Computed values

HSE run on wurtzite GaN, gold-for-gallium substitution, charge 0, spin 1, about Cs symmetry, nucleus: Au with 4 N at 2.12 to 2.20 Å, part of the defect and with the most spin (remark: transition-metal guests' couplings missed their lab check; the ground state is unsure; the orbital term is left out, and may be large) finished: principal ¹⁹⁷Au hyperfine value (smallest in size) = -97.3 MHz, principal ¹⁹⁷Au hyperfine value (middle in size) = -106 MHz, principal ¹⁹⁷Au hyperfine value (largest in size) = -117 MHz, core-polarization part of the isotropic ¹⁹⁷Au hyperfine coupling = -45.8 MHz